- SrZrN$_2$ (space group R$\bar{3}$m): revPBE0 calculated smallest direct gap 2.471 eV
- KScS2 (space group P-3m1): HISS calculated smallest direct gap 3.952 eV, hole mass (harmonic mean over directions) 0.506 m_e, shear modulus (Hill average) 32.60 GPa, Young's modulus (Hill average) 81.36 GPa, elastic constant C11 108.3 GPa, elastic constant C12 34.07 GPa
- RbCsAu4P2 (space group I-4m2): GW (G₀W₀@r²SCAN) calculated smallest direct gap 1.398 eV
- BeHg$_2$Zn$_2$Se$_5$ (space group I$\bar{4}$m2), uniaxial strain ∥ [100]: -2.4%: N12-SX calculated smallest direct gap 1.300 eV
- ordered SnS$_{0.4}$Se$_{0.4}$Te$_{0.2}$ (space group R3m): DFT-HSE06 calculated smallest direct gap 0.340 eV, hole mass (harmonic mean over directions) 0.199 m_e
- Pb$_4$CdSTe$_4$ (space group R$\bar{3}$m): B3PW91 calculated smallest direct gap 1.383 eV
- YScIn$_2$N$_4$ (space group I4/mmm), at p = 16 GPa: DFT-HSE06 calculated smallest direct gap 1.859 eV
- KCaBiI6 (space group P312), +0.8% biaxial strain in the (0001) plane: PBEsol+D3 calculated smallest direct gap 2.833 eV